First-principles data

crystal & space group & case & method & remark & result \\
\hline
As vacancy near the Al$_2$O$_3$/In$_{0.5}$Ga$_{0.5}$As(001) interface with As termination & - & 3.8 Å into the In0.5Ga0.5As from interface 1, the upper As-terminated (001) face of In0.5Ga0.5As against Al2O3, at a site bonded to 2 Ga + 2 In & HSE & one site in one model; a metastable level; includes a wider rearrangement of the stack; not converged with the cell's size; this method missed its lab check & trap energy E$_T$ − E$_v$ in In$_{0.5}$Ga$_{0.5}$As band-edge reference, vertical transition 0 → -1 0.68 eV; E$_{relax}$ after vertical transition (0 → -1) 0.31 eV; trap energy E$_T$ − E$_v$ in In$_{0.5}$Ga$_{0.5}$As band-edge reference, vertical transition -1 → 0 0.10 eV; E$_{relax}$ after vertical transition (-1 → 0) 0.27 eV; ΔQ (0/-1) 3.9 amu^½ Å \\
Al(CH$_3$CH(CH$_2$)CH$_3$)2F adsorbed at the Al termination of D0₂₃ ZrAl$_3$(110) & - & - & detailed balance with unit sticking on rev-vdW-DF2 & this method missed its lab check on binding energies; some starts fell apart, so it may be short-lived & log10 of the thermal desorption rate constant k$_{des}$ in s⁻¹ at 200 °C 0.6; log10 of the thermal desorption rate constant k$_{des}$ in s⁻¹ at 300 °C 3.7; log10 of the thermal desorption rate constant k$_{des}$ in s⁻¹ at 400 °C 5.9 \\
reaction W((CH3)3CN)* → W(CH3C(CH2)(CH3)N)* + H* on W(110) & - & - & RPBE//rev-vdW-DF2 & a bond is so stretched that an adsorbate may be little more than its pieces; a ligand is bound by another atom than usual; the barrier may be too low, as DFT didn't follow the whole path & activation barrier relative to the adsorbed reactant 0.72 eV \\
cubic Cu & Fm$\bar{3}$m, No. 225 & Rh diffusing by the vacancy mechanism, on Cu's site, paired with a vacancy of Cu & r²SCAN & not checked against measurements & barrier to long-range 3D migration 1.25 eV; energy of the highest solute–vacancy exchange transition state above the lowest-energy solute–vacancy pair 1.25 eV; impurity–vacancy binding energy (positive if attractive) 0.00 eV \\